rock-salt magnesium monoxide, complex formed by Li on the Mg site and an O-site vacancy, charge 0, spin 1/2, about C4v symmetry, nucleus: Mg with 5 O at 2.03 to 2.09 Å, with the most spin; PBEsol on HSE06 geometries (remark: the isotropic part lacks core polarization); A_iso(²⁵Mg): -17.5 MHz; anisotropic ²⁵Mg hyperfine coupling constant b (A∥ = a + 2b): -1.62 MHz
amorphous multicomponent oxide with In, Ga and Zn cations in a mole ratio of 1:3:6, O atom (bonded to 4 Zn; 3.86 Å from the defect) at an O vacancy holding one H (charge -1; as H on metal; the missing O was bonded to 1 Ga and 3 Zn; nearest metals Zn at 1.5 Å, Ga at 1.7 Å, Zn at 2.0 Å, Zn at 2.3 Å and Ga at 3.4 Å); DFT (r2SCAN) (remark: such values missed their lab check; a learned potential made the glass; metals trap two of the electrons, and in HSE06 such forms are almost never as stable as charge +1); ¹⁷O quadrupole coupling C_Q (eQV_zz/h): 4.30 MHz; quadrupolar asymmetry parameter ηQ: 0.10
single Mo adatom on the Al(111) surface whose outermost layer is one-quarter Ti; RPBE (remark: not checked against measurements; the added element's arrangement is assumed); lowest-barrier direction's hop activation energy: 0.752 eV
Ag atom at the [1-210]-axis symmetric tilt grain boundary on the (20-21) plane of hcp Ru, solute coverage of one atom per 0.72 nm²; DFT (r2SCAN) (remark: not checked against measurements; the host has moments that may be an artifact); E(solute at its as-cleaved free-surface site) − E(solute on a substitutional site in bulk Ru): -2.08 eV
amorphous In2O3, O atom (bonded to 3 In; 3.75 Å from the defect) at an O vacancy (charge +2; the missing O was bonded to 3 In; nearest metals In at 2.2 Å, In at 2.4 Å, In at 2.6 Å, In at 3.0 Å and In at 3.4 Å); DFT (r2SCAN) (remark: such values missed their lab check; a learned potential made the glass); ¹⁷O quadrupole coupling C_Q (eQV_zz/h): 3.37 MHz; quadrupolar asymmetry parameter ηQ: 0.49
α-aluminum(III) oxide (R-3c), complex formed by Cl on the O site and Ge on the Al site, charge -1, spin 1/2, about C1 symmetry, nucleus: Cl with 3 Al at 2.12 to 2.22 Å and 1 Ge at 2.65 Å, part of the defect, 2.65 Å from the atom with the most spin; hybrid DFT (HSE06) (remark: the isotropic part lacks core polarization; in a test radical the isotropic part was over 25% off the all-electron value); chlorine-35 hyperfine interaction principal value closest to zero: 31.6 MHz; ³⁵Cl A-tensor eigenvalue with the middle absolute value: 32.1 MHz; ³⁵Cl principal hyperfine coupling constant of largest magnitude: 44.9 MHz
4H-carborundum, complex formed by N on the C site and O on the C site, hexagonal and quasi-cubic C sites, net spin 0 μB at charge +1 and 1 μB at charge 0, metastable configuration at charge +1; DD-r2SCAN (remark: one charge is never the lowest (negative U); the carrier changes its orbital on the way; from an extrapolated curve; such barriers missed their lab check, and real ones can be far lower); classical barrier to electron trapping by the defect in charge state +1, from configuration-coordinate curves: 0.09 eV; Marcus electron-capture barrier, q = +1: 0.06 eV
hydroxylated monoclinic HfO2(-111), with 2.3 terminal OH and 2.3 bridging OH per nm², band of the bend of CH bonded to two C and Hf (mixed with the C-C stretch of CH bonded to two C and Hf; the 3rd highest in wavenumber of 6 such; 4 modes per cell) at the reacting site after the step O-H* + HfCp2Cl2 → O-Hf(C5H5)2Cl* + HCl, 1.3 nm² cell; DFT-PBEsol (remark: such values missed their lab check in r2SCAN+rVV10; the product may have lower forms); harmonic band position averaged over modes with intensities as weights: 1057 1/cm
a Si vacancy near the interface of Al2O3 on 4H-SiC(0001), 5.9 Å into the 4H-SiC from interface 1, the Si face, (0001), of 4H-SiC against Al2O3, at a site bonded to 4 C; HISS (remark: one site in one model; shallow levels aren't counted; the defect moves or rebonds away from this site); equilibrium charge state for EF = E_VBM of 4H-SiC: 2 e; equilibrium defect charge with EF aligned to the bottom of the conduction band of 4H-SiC: -4 e
NH2/NH-terminated a-Si3N4 (4.3 NH2 nm⁻², 4.3 NH nm⁻²), etch step (*N)3Si(OH) + H2O(g) + H2O(g) → (*N)2Si(OH)2 + *NH + H2O(g) (H2O breaking the Si-N back bond, with a second H2O as the proton's relay), Si center, neighbors before reaction O (1.65 Å), N (1.73 Å), N (1.78 Å) and N (1.79 Å), scission of the 1.78 Å bond, 1.16 nm² cell; HSE06-D3(BJ)//r2SCAN+rVV10 (remark: one patch of a glass that a learned potential made; one site of one small amorphous model; the surface is metastable, as it has a lower form); calculated Eg of the thin slab before reaction, surface states included: 4.40 eV; E_HOMO − E_vac of the slab before reaction: -5.23 eV; lowest unoccupied level of the slab relative to the vacuum level before reaction: -0.84 eV; calculated electronic band gap of the thin slab in the transition structure, with surface states included: 4.36 eV
(0001)-oriented wurtzite-phase ZnO, surface-hydroxylated to 5.6 bridging OH groups/nm², Si atom (bonded to 4 F, and to O of the surface) of intact adsorbed SiF4, 0.92 nm⁻² coverage; r2SCAN ΔSCF on r2SCAN+rVV10 geometries (remark: not checked against measurements; the slab has an unscreened polarization field; a bond of the surface opens); ΔBE(Si 2p3/2) vs. gas-phase SiF4 (reference Si bonded to 4 F): -4.61 eV; initial-state contribution to the Si 2p3/2 core-level shift relative to Si bonded to 4 F in gas-phase SiF4: -2.56 eV; Si 2p3/2 core-level shift minus its initial-state part, relative to Si bonded to 4 F in gas-phase SiF4: -2.05 eV
isolated Pb adatom on Au(100); r2SCAN+rVV10; energy change on exchange with a surface atom: 0.385 eV